First-principles data

At the r²SCAN on HSE06 geometries level, the Y_C defect in C (Fd-3m) (charge 0, spin 1/2, about Cs symmetry, nucleus: C with 4 C at 1.51 to 1.56 Å, 2.19 Å from the atom with the most spin, mean of 2 alike) (remark: in a test radical the isotropic part was over 25% off the all-electron value) shows an isotropic ¹³C hyperfine coupling constant of 30.1 MHz and a ¹³C anisotropic hyperfine parameter b (A∥ = a + 2b) of 3.00 MHz. According to r²SCAN+rVV10, one F atom on freestanding N-doped porous graphene (one C₆ ring removed, N substituting for the 6 rim atoms) (remark: barely checked against measurements) has a binding energy Eb at the lowest-energy site (with respect to the isolated atom, positive for binding) of 1.57 eV, a relative energy at the most stable site, ½ F2 reference of -0.73 eV and a lowest-energy-site energy relative to adsorption on the pristine layer of -0.06 eV. According to rev-vdW-DF2//r²SCAN+rVV10, Zr(NEtMe)4 adsorbed on fluorinated bixbyite In2O3(111), with 3.4 bridging F per nm² (molecularly adsorbed at 0.56 per nm²) (remark: not checked against measurements; a bond of the surface opens) has an Ead (negative values indicate attraction to the surface) of -2.18 eV. At the r²SCAN with semicore states level, a Zn atom (bonded to 5 O at 1.98 to 2.16 Å) in amorphous In-Ga-Zn oxide (In:Ga:Zn = 5:1:6) (defect-free, quenched sample 7) (remark: such values missed their lab check; a learned potential made the glass) shows a C_Q(⁶⁷Zn) of 20.1 MHz. At the r²SCAN level, the Al_Ga-V_Zn associate in InGaZnO4 (P2/m) (cation-ordered cell, M = 0 μB at charge 0, M = 1 μB at charge -1, metastable structure in charge state 0) (remark: one charge is never the lowest (negative U); may be a broken-symmetry spin state; such barriers missed their lab check, and real ones can be far lower) shows a classical e⁻ capture barrier (CCD curve crossing, q_initial = 0) of 1.26 eV. At the HSE06 level, the Re_Ga defect in ordered Ga0.5Al0.5Sb (P-4m2) (alloy with an ordered atomic arrangement) (remark: spin-orbit coupling matters here, and is left out; less sure for a partly filled d or f shell) shows a donor level (+1/0) above Ev of 0.12 eV and a donor level (+1/0) below Ec of 0.97 eV. At the HSE06 level, interstitial O near the a-HfO2/a-InGa3Zn2O8 interface (0.0 Å into the amorphous HfO2 from interface 2, bonded to 2 O at charge +2, bonded to 2 Hf + 1 In + 1 Zn at charge -2, Fermi level at the VBM of amorphous InGa3Zn2O8, against O2 molecules) (remark: one site in one model; the defect moves or rebonds away from this site; not checked against measurements) shows a ΔHf (q = 0) of 0.62 eV. According to r²SCAN ΔSCF on HSE06 geometries, an O atom (bonded to 2 Si at 1.62 Å with an angle of 128°; 3.1 Å from the defect's centre; 2.1 Å into the amorphous SiO2 from the interface) at an N dangling bond (backed by two Si) with O in place of the N (charge 0; 0.1 Å into the amorphous SiO2 from the interface) in a stack of (110) silicon with a nitrided SiO2 dielectric (remark: atoms' shifts narrowly missed their lab check; one small model of the interface) has an O 1s core-level shift relative to the same atom in the defect-free structure of -0.26 eV. At the DD-PBE0 on HSE06 geometries level, Ge on Zr's site next to interstitial O in monoclinic ZrO2 (P21/c) (charge +1, spin 1/2, about C1 symmetry, nucleus: Zr with 8 O at 2.05 to 2.84 Å, 2.84 Å from the atom with the most spin) (remark: the isotropic part lacks core polarization) shows a ⁹¹Zr anisotropic hyperfine coupling constant b (A∥ = a + 2b) of 0.20 MHz. According to RPBE on r²SCAN geometries, Rh on Ru's site in RuSi (Pm-3m) (rich limits set by the pure elements or spontaneous vacancies, ignoring other compounds) (remark: not checked against measurements) has a solution energy of Rh under Ru-rich conditions, relative to bulk Rh of -0.53 eV and a solution energy of Rh under Si-rich conditions, relative to bulk Rh of -1.00 eV. At the transition-state theory on RPBE with r²SCAN+rVV10's prefactor level, an isolated Ag adatom on Ru(0001) under 1.5% biaxial compressive strain (remark: not checked against measurements; only a scale, as the barrier is under 3 kT) shows a rate constant k_hop(25 °C) per path, easiest direction of 1.5e+11 s⁻¹, a rate constant k_hop(100 °C) per path, easiest direction of 2.3e+11 s⁻¹, a rate constant k_hop(250 °C) per path, easiest direction of 3.6e+11 s⁻¹ and a rate constant k_hop(400 °C) per path, easiest direction of 4.6e+11 s⁻¹. At the rev-vdW-DF2//r²SCAN+rVV10 level, the reaction NH2(surface) + HF(g) → F(surface) + NH3(g) on NH2/H-terminated GaN(10-10) (NH2 on every top Ga, H on every top N) with 2.0 NH2 nm⁻² exchanged for F (0.99 nm^2 surface supercell) (remark: not checked against measurements) shows an average reaction energy from zero to this coverage of -0.91 eV and an interval-averaged reaction energy (coverage from 1.0/nm² to the current coverage) of -0.92 eV. At the r²SCAN+rVV10//rev-vdW-DF2 level, the reaction Cu(P(CH3)3)Cp(g) + 1/2 Al(C2H5)3(g) → Cu(s) + 1/2 Al(C2H5)2Cp(g) + 1/2 CpH(g) + P(CH3)3(g) + 1/2 C2H4(g) (remark: this method missed its lab check, putting depositions too far uphill) shows an E_elec(products) − E_elec(reactants) of 0.00 eV, a Gibbs free energy of reaction at 200 °C and 1 bar partial pressure of each gas of -0.66 eV, a Gibbs free energy of reaction at 300 °C and 1 bar partial pressure of each gas of -0.78 eV and a Gibbs free energy of reaction at 400 °C and 1 bar partial pressure of each gas of -0.90 eV. According to PBEsol ΔSCF on r²SCAN+rVV10 geometries, a surface O atom (bonded to 2 Hf, and to B of the adsorbate; 0.1 Å above the adsorbate-free surface's top heavy atom; one of 2 alike) beside reacted BF3 (split into BF2 (on Hf and O) and F (on Hf)) on bare (001) surface of monoclinic HfO2 (adsorbed at an areal density of 0.95/nm²) (remark: its lab check passed, but had no case like this; the surface is metastable, as it has a lower form; other products may be lower) has an O 1s binding energy (referenced to the vacuum level of the adsorbate-free surface, calibrated to one measured line) of 536.81 eV and an O 1s relative binding energy (substrate line set to zero) of 0.63 eV. At the r²SCAN+rVV10//rev-vdW-DF2 level, the reaction C2H5* → CH3CH* + H* on Al-terminated Al3Ti(110) precovered with 10.7 C per nm² (1.4 nm² cell) (remark: the same calculation in rev-vdW-DF2 missed its lab check on clean surfaces' barriers; the surface itself rearranges; the layer rearranges into a lower form than its reference; the layer has a lower arrangement that the search missed; the barrier may be too high, as the path starts above the reactants' lowest state; counts from the reactant's rearranged layer; the top may be too high, as its layer is in a higher form than the reactant's; may include a further rebuilding of the surface) shows a forward barrier Ea,fwd, referenced to the adsorbed reactant of 1.88 eV. At the harmonic transition-state theory on optB88-vdW//rev-vdW-DF2 level, HCOOH(ads) → HCOO(ads) + H(ads) on acetylacetonate-covered Ir(111) (1.9 ligands/nm²) (1.61 nm² cell, acac: acetylacetonate) (remark: the same calculation in rev-vdW-DF2 missed its lab check on clean surfaces' barriers) shows a log10(kf/s⁻¹) at 200 °C of 10.5, a log10(kf/s⁻¹) at 300 °C of 10.9, a log10(kf/s⁻¹) at 400 °C of 11.2 and a log10 of the reverse reaction rate per site in s⁻¹ at unit coverages and 300 °C of 5.5. At the LDA level, nitrogen-doped polar orthorhombic ZrO2 (space group Pca2_1), N on 3.12% of anion sites, compensating V_O on 1.56% of O sites ((001) film strained 0% biaxially, Zr32O61N2 model cell, O migrating across the cation planes during uniform switching via Pbcm) (remark: the same calculation in r2SCAN+rVV10 missed its lab check; real films switch at far lower fields) shows an intrinsic coercive field from max. dE/dP along the path, forward switching of 17.0 MV/cm and an intrinsic switching field from the maximum slope of the energy path, backward of 16.4 MV/cm. According to r²SCAN-D4/SMD//B3LYP-D4, the aqueous oxidation of the Si-H bond of SiH3-H by peracetic acid with HF (3 extra explicit H2O, preassociated etchant at 1 mol/L, concerted oxidation) (remark: this method missed its lab check; the change with temperature is unreliable) has a log10 of the reaction rate per bond in 1/s from the Eyring equation at 80 °C with the preassociated etchant complex at 1 M of -0.9. According to r²SCAN+rVV10, the (100) surface of β (C2/m) Ga2O3 (with water at a chemical potential of -1.0 eV from a free molecule's energy at 0 K, lowest termination found) (remark: not checked against measurements) has a surface energy of 0.89 J/m^2 and a H2O coverage of 0 H2O per nm². According to PBEsol on HSE06 geometries, the Si_B-Si_B associate in hexagonal BN (at the measured lattice, charge +1, spin 1/2, about C1 symmetry, nucleus: N with 2 B at 1.43 to 1.44 Å and 1 Si at 1.70 Å, 1.7 Å from the atom with the most spin) has a ¹⁴N isotropic hyperfine coupling constant of 18.0 MHz, an axial part b of the ¹⁴N hyperfine interaction (A∥ = a_iso + 2b) of 2.92 MHz, a ¹⁴N NQCC of -1.18 MHz and a net unpaired spin inside the atomic Voronoi polyhedron of 0.057 electrons. According to rev-vdW-DF2, Ni(tmeda)Cl2 adsorbed on Ni/Si-terminated NiSi(111) precovered with 5.2 CH3 per nm² (1.54 nm² cell, tmeda: tetramethylethylenediamine) (remark: this method missed its lab check on clean surfaces; it may split as it lands; it binds differently on the clean surface) has a ΔE_ads relative to the clean surface (positive = weaker adsorption) of 1.60 eV. At the LAK on r²SCAN geometries level, a Ga atom (bonded to 4 O; 2.22 Å from the defect) at interstitial H (charge -1; as a hydroxyl; nearest metals Ga at 2.2 Å, Zn at 2.4 Å, Zn at 2.5 Å, Ga at 2.5 Å and Zn at 2.6 Å) in amorphous indium gallium zinc oxide with an atomic ratio of In:Ga:Zn = 1:2:1 (remark: such values missed their lab check; a learned potential made the glass; metals trap two of the electrons, and in HSE06 such forms are almost never as stable as charge +1; includes a lasting rearrangement of the glass) shows a ⁷¹Ga quadrupole coupling constant (C_Q) of 9.6 MHz. At the rev-vdW-DF2 level, cyclo[CCH2CHCHCHCH2CH2CH](ads) → cyclo[CCHCH2CH2CHCHCHCH](ads) + H(ads) over Al/Cu-terminated θ-CuAl2(101) (remark: not checked against measurements) shows a reaction energy at infinite separation of the adsorbed species of 0.24 eV. According to RPBE//rev-vdW-DF2, the reaction HI* → H* + I* on Mo(110) precovered with 2.9 (CH3)3CN per nm² (1.75 nm² cell) (remark: any barrier to entering the layer is left out; the saddle is mainly another motion than the bond's breaking) has an Ea,app (from the gas-phase reactant) of 0.52 eV. According to optB88-vdW on rev-vdW-DF2 geometries, an ordered monolayer of the amine C4H11N (R-NH2 → RNH2*, R = butyl) on clean alpha-Al2O3 (1-102) (remark: not checked against measurements; a small difference, which magnifies errors) has a grafting energy per additional molecule between grafting densities of 2.74 and 4.11 nm⁻² (negative = favourable) of -2.0 eV. At the optB86b-vdW on r²SCAN geometries level, Au impurity in Re (P63/mmc) (remark: the same calculation in r2SCAN missed its lab check on differences between solutes) shows an equilibrium activation enthalpy of vacancy-assisted diffusion, with its most stable site as the zero of energy of 4.92 eV. According to r²SCAN ΔSCF on r²SCAN+rVV10 geometries, a surface Co atom (bonded to 9 Co, and to C and Al of the adsorbate; 0.1 Å above the adsorbate-free surface's top heavy atom) beside intact adsorbed AlMe2Cl on bare Co(0001) slab (adsorbed at an areal density of 1.19/nm²) (remark: its lab check passed, but had no case like this; partly dissociated, with a bond stretched by over 18%; at best metastable, as a reacted form is lower; about the mean of a spin-split line) has a Co 2p3/2 relative binding energy (substrate line set to zero) of -0.02 eV, an initial-state component of the Co 2p3/2 binding energy shift with respect to the substrate line of -0.16 eV and a core-hole screening contribution to the Co 2p3/2 BE shift relative to the substrate signal of 0.14 eV. According to rev-vdW-DF2, Co(CO)3(NO) on Al/Co-terminated CoAl(110) with 3.3 preadsorbed C2H5 per nm² (cell cross-section 0.91 nm^2) has a q_Bader(ads) of -2.24 e, an adsorption-induced work function change of 0.91 eV and a largest harmonic frequency of the adsorbed species of 2015 1/cm. According to HSE06 on r²SCAN geometries, a Ga atom (bonded to 4 O; 3.80 Å from the defect) at an O vacancy holding one H (charge +1; as H on metal; the missing O was bonded to 1 Ga and 2 Zn; nearest metals Zn at 1.6 Å, Zn at 1.9 Å, Ga at 2.8 Å, Ga at 3.2 Å and Ga at 3.4 Å) in a-GaZnO (Ga:Zn = 1:1) (remark: such values missed their lab check; a learned potential made the glass; includes a lasting rearrangement of the glass) has a ⁷¹Ga quadrupole coupling constant (C_Q) of -17.8 MHz. At the r²SCAN+rVV10//rev-vdW-DF2 level, the reaction ScCp2Cl* → ScCp2* + Cl* on Al/Sc-terminated Al3Sc(111) precovered with 15.3 Al per nm² (cell cross-section 2.03 nm^2) (remark: the same calculation in rev-vdW-DF2 missed its lab check on clean surfaces' barriers; the surface itself rearranges; the layer rearranges into a higher form than its reference, and a lower one may exist; only an estimate, as no saddle converged) shows a forward barrier Ea,fwd, referenced to the adsorbed reactant of 0.81 eV and an Ea,app (from the gas-phase reactant) of -0.76 eV. At the PBE0-D3(BJ)/SMD//B3LYP-D4 level, Zn–Te bond cleavage in Zn(OH)(H2O)2-TeH (a cluster model of ZnTe) by HF in aqueous solution (pathway with the entering group first bound to the metal, at 1 M etchant with 3 more explicit waters) (remark: this method missed its lab check; a structure keeps a stray imaginary mode; the metal has fewer neighbors than in many solids, so may react far more easily than its film; the metal may hold too few waters; ωB97M-V's barriers on metals are below measured ones) shows a Gibbs energy of activation at 25 °C taken as the largest increase from the reactants or any preceding minimum of 55.3 kJ mol⁻¹ and a base-10 logarithm of the per-bond Eyring rate in s⁻¹ at 25 °C and an etchant concentration of 1 mol L⁻¹ of 3.1. At the PBE0-D3(BJ)//ωB97X-D3(BJ) level, gaseous RhH(O)(CO)3 (remark: a species has a lower, rearranged form) shows a S–T gap (E_triplet − E_singlet) of 40.2 kJ mol⁻¹.